Simulation summary

DFT (r2SCAN) run on Hf2GeSb in R3m finished: Re εr at 633 nm wavelength = 9.3, absorptive part ε2 of the complex permittivity for 633 nm light = 18
DFT (r2SCAN) run on hexagonal Sc3NiAl5 in #189 finished: Re εr at 633 nm wavelength = -1.5, absorptive part ε2 of the complex permittivity for 633 nm light = 23
DFT (r2SCAN) run on hexagonal LaMgAg in #187 finished: Re εr at 633 nm wavelength = -14, absorptive part ε2 of the complex permittivity for 633 nm light = 12
r2SCAN+rVV10 run on hexagonal BaAgAs in #187 finished: Re εr at 633 nm wavelength = 20, absorptive part ε2 of the complex permittivity for 633 nm light = 9.4
DFT (r2SCAN) run on tetragonal Ba2InGa3Al4 in #115 finished: Re εr at 633 nm wavelength = 4.1, absorptive part ε2 of the complex permittivity for 633 nm light = 29
DFT (r2SCAN) run on LaPd7Cu5 in Imm2 finished: Re εr at 633 nm wavelength = -3.0, absorptive part ε2 of the complex permittivity for 633 nm light = 20
DFT (r2SCAN) run on tetragonal Nb4VMo5 in #123 finished: Re εr at 633 nm wavelength = -2.4, absorptive part ε2 of the complex permittivity for 633 nm light = 22
DFT (r2SCAN) run on orthorhombic Mg2Pt in #62 finished: Re εr at 633 nm wavelength = -17, absorptive part ε2 of the complex permittivity for 633 nm light = 15